DFT results

compound, space group, system, theory, remark, result
Hf4VC5, -, "(001) surface slab, about 11 Å thick ({100} on the underlying cubic axes)", mBEEF, doubtful, density of states within about 0.2 eV of the Fermi level 0.242 states/eV per atom
BaSrSi, No. 216, "neutral V_Si, 24-atom cell, from the pure elements", N12, doubtful: it includes the strain energy of another functional's geometry, defect formation energy 0.11 eV
Sc4SbS3, P63/mmc, "As substituting for Sb, 1 in 6", r2SCAN meta-GGA, -, density of states within about 0.4 eV of the Fermi level 0.454 states/eV per atom
Ti3Ga, Pm-3m, "(111) surface, 11.5 Å film", DFT (PBEsol), -, surface energy 2.09 J/m²
Mg3La, -, "(0001) surface slab, about 8 Å thick, with Ca for the outermost La", vdW-DF-cx, doubtful, density of states within about 0.2 eV of the Fermi level 0.880 states/eV per atom
La4IrPdTe2, P2/m, "neutral Pd-on-Te antisite (site 2 of 2), 32-atom cell, from the pure elements", DFT (PBEsol), -, defect formation energy 2.59 eV
EuMg2Sb2, No. 164, "La_Eu, 1 in 6", DFT (PBEsol), -, lattice constant a 4.674 Å; lattice constant c 7.484 Å; mean distance from the doped site to its 6 nearest neighbours 3.265 Å; change in volume per atom -0.072 %
CdHg2SeO6, No. 2, "N_O (site 1 of 6), 1 in 24", r²SCAN+D3(BJ)-ATM, doubtful: it includes the strain energy of another functional's geometry, substitution energy 4.53 eV